- MgB (R-3m): r2SCAN+rVV10 formation energy -0.13 eV/atom
- HfTi4Bi4 (I4/m), (110) facet: PBEsol surface energy 0.51 J/m2